Calculated properties

With r2SCAN, we obtain for As substituting for Si (8-fold site) in ScRh3Si7 (space group R-3c) (1 in 28) a near-Fermi-level density of states (DOS, window half-width ≈ 0.4 eV) of 0.247 states/eV per atom.

With HSE06, we obtain for a neutral vacant silicon site (Va_Si) (12-fold site) in Mn6B2Si (space group Immm, no. 71) (36-atom cell, from the pure elements) (remark: doubtful: it includes the strain energy of another functional's geometry) a ΔEf of -17.5 eV.

With PBEsol, we obtain for Ti6Co5Cu (space group Immm, no. 71) a near-Fermi-level density of states (DOS, window half-width ≈ 0.4 eV) of 1.119 states/eV per atom, a spin polarization P close to the Fermi level of 12.12 %, a VRH shear modulus G of 51.71 GPa, an isotropic Young's modulus in the Voigt–Reuss–Hill (VRH) scheme of 141.3 GPa, a largest on-site spin moment of 0.788 μ_B and a Voigt-Reuss-Hill Poisson ratio ν_VRH of 0.367.

Calculations on In2Al2PAs3 (space group Cmm2, no. 35) with evGW0@PBEsol yield a computed band gap of 1.6 eV.

With HSE06, we obtain for a neutral vacant zinc site (Va_Zn) (next to 4 Hf and 4 Zn) in HfPdZn2 (space group F-43m, no. 216) (32-atom cell, from the pure elements) (remark: doubtful: it includes the strain energy of another functional's geometry) a ΔEf of 0.6 eV.

Calculations on the (110) surface of CaPtH4 (space group Immm) (12.0 Å film) with HISS yield an IP of 6.4 eV.

With PBEsol, we obtain for copper on the iron site (Cu_Fe) in Fe3Se4 (space group R-3, no. 148) (1 in 12) a near-Fermi-level density of states (DOS, window half-width ≈ 0.4 eV) of 0.711 states/eV per atom, a spin polarization P close to the Fermi level of -7.93 %, a net spin magnetization integrated over the cell of 17.15 μ_B and a largest on-site spin moment of 1.807 μ_B.

Calculations on SrPtO3 (space group R-3, no. 148) with HSEsol+SOC yield a computed Eg (direct) of 3.032 eV and a hole eff. mass (directional harmonic avg.) of 3.072 m_0.

Calculations on a (0 1 0)-oriented ZnTe surface (space group Pmmn, no. 59) (13.2 Å film) with HSE06 yield a computed band gap of 2.4 eV. Experimentally, bulk ZnTe (cubic, F-43m) has a band gap of 2.26 eV (300 K).

Calculations on PbCdI4 (space group C2/m, no. 12) with rVV10 (remark: without LO-TO splitting) yield an ω_max(Γ) of 118 cm-1.

With r2SCAN, we obtain for a (1 1 0)-oriented Nb5VW4 surface (space group P4/mmm, no. 123) (9.0 Å film) a near-Fermi-level density of states (DOS, window half-width ≈ 0.2 eV) of 0.897 states/eV per atom.

Calculations on a (1 0 0)-oriented HfGe2BiO8 surface (space group I-4m2, no. 119) (6.8 Å film) with HSE06 yield a near-Fermi-level density of states (DOS, window half-width ≈ 0.2 eV) of 0.150 states/eV per atom.